First-principles data

HfSiO4 (I41/amd), Al on Si's site next to Ti on Hf's site, charge 0, spin 1/2, about Cs symmetry, nucleus: Ti with 8 O at 1.93 to 2.31 Å, part of the defect, 2.12 Å from the atom with the most spin / r2SCAN on HSE06 geometries / Voronoi atomic spin population ρ -0.027 electrons
zinc-blende indium(III) phosphide, P_In–P_In, charge -1, spin 1/2, about C1 symmetry, nucleus: P with 3 In at 2.54 to 2.56 Å and 1 P at 2.70 Å, 2.7 Å from the atom with the most spin / PBEsol on HSE06 geometries (remark: this charge is never the stable one) / Voronoi atomic spin population ρ 0.157 electrons
HfZrO4 (HZO) (Pc, no. 7), W_Hf–La_Hf, polar orthorhombic phase, Hf and Zr in alternate (001) planes, charge -2, spin 3/2, about C1 symmetry, nucleus: Zr with 7 O at 2.08 to 2.22 Å, 3.43 Å from the atom with the most spin / r2SCAN on HSE06 geometries / Voronoi atomic spin population ρ 0.012 electrons
baddeleyite-type hafnium dioxide, La_Hf–F_O, charge -1, spin 1/2, on the O site with 3 Hf at a mean 2.08 Å, about C1 symmetry, nucleus: Hf with 6 O at 2.07 to 2.28 Å and 1 F at 2.12 Å, with the most spin / HSE06 (remark: this charge is never the stable one) / Voronoi atomic spin population ρ 0.297 electrons / site-projected net spin of s character (PAW sphere) 0.002 electrons / p-orbital spin population in the atom's PAW sphere 0.003 electrons / atomic d spin population ρ_d (PAW sphere) 0.260 electrons
C (Fd-3m), Mg on C's site next to S on C's site, charge -1, spin 1/2, about Cs symmetry, nucleus: C with 3 C at 1.52 to 1.54 Å and 1 S at 1.71 Å, 1.71 Å from the atom with the most spin, mean of 2 alike / r2SCAN on HSE06 geometries (remark: this charge is never the stable one; probably depends on the cell's size) / Voronoi atomic spin population ρ 0.017 electrons
α-quartz SiO2 (P3221), Sn on Si's site next to interstitial Cu, charge 0, spin 1/2, about C1 symmetry, nucleus: Si with 4 O at 1.59 to 1.62 Å, 3.21 Å from the atom with the most spin / PBEsol on HSE06 geometries (remark: this charge is never the stable one) / Voronoi atomic spin population ρ 0.004 electrons
hexagonal La2O3 (P-3m1), vanadium (V, which isn't a vacancy) on La's site, charge +1, spin 1/2, about Cs symmetry, nucleus: La with 7 O at 2.32 to 2.73 Å, 3.39 Å from the atom with the most spin / PBEsol on HSE06 geometries / Voronoi atomic spin population ρ 0.010 electrons
4H-silicon carbide (P63mc, no. 186), F_i–Cl_C, 4H polytype, charge -1, spin 1/2, on the hexagonal site of C, about C1 symmetry, nucleus: Cl with 3 Si at 2.03 to 2.53 Å and 1 F at 2.20 Å, part of the defect, 2.53 Å from the atom with the most spin / DD-PBE0 on HSE06 geometries / Voronoi atomic spin population ρ 0.024 electrons